According to HSE06 on r2SCAN geometries, glide on (111) with slip vector 1/2[1-10] in BAs (F-43m, cubic) (shuffle-type slip, 2×10²⁰ e⁻/cm³ of free carriers) (remark: not checked against measurements) has a unstable stacking fault energy (relaxed only along the normal) of 3226 mJ/m².